Calculated properties

At the LDA level, the (11-20) surface of NiSiP2 (P3m1) (5.2 Å film) shows a computed E<sub>gap</sub> of 0.00 eV. According to HSE06, a chalcopyrite LiAlTe<sub>2</sub>(1 1 0) slab (6.7 Å film) has a computed E<sub>gap</sub> of 2.61 eV. At the HISS level, a Hf<sub>2</sub>Ni<sub>2</sub>Sn(1 0 0) slab (P4<sub>2</sub>/mnm, No. 136) (3.5 Å film) shows a computed E<sub>gap</sub> of 0.00 eV. At the LDA level, ScAg<sub>2</sub>Zn (Cmcm, No. 63) shows a computed E<sub>gap</sub> of 0.00 eV. At the HSE06 level, the (10-10) surface of Ca3MnGa3Ge2 (P-62m) (12.0 Å film) shows a computed E<sub>gap</sub> of 0.00 eV. At the AM05 level, the (100) surface of Sc2Zn2Al (P4/mbm) (13.4 Å film) shows a computed E<sub>gap</sub> of 0.00 eV. According to HSE06, a BaCaSi(0 1 0) slab (Pnma, No. 62) (10.0 Å film) has a computed E<sub>gap</sub> of 0.67 eV. At the HSE06 level, Ir<sub>3</sub>Pt (I4/mmm, No. 139) shows a computed E<sub>gap</sub> of 0.00 eV. According to HSE06+D3(BJ), HfZrV<sub>2</sub>Se<sub>8</sub> (C2/m, No. 12) has a computed E<sub>gap</sub> of 0.00 eV. At the HSE06 level, a Mg<sub>3</sub>ZnO<sub>4</sub>(1 0 0) slab (P4/nmm, No. 129) (6.0 Å film) shows a computed E<sub>gap</sub> of 2.76 eV. At the LDA level, Y<sub>2</sub>Cu<sub>3</sub>Al<sub>2</sub> (C2/m, No. 12) shows a computed E<sub>gap</sub> of 0.00 eV. At the DD-r²SCANH+SOC level, Mg<sub>3</sub>ZnGa<sub>2</sub>P<sub>2</sub>N<sub>8</sub> (P1, No. 1) shows a computed E<sub>gap</sub> of 4.76 eV.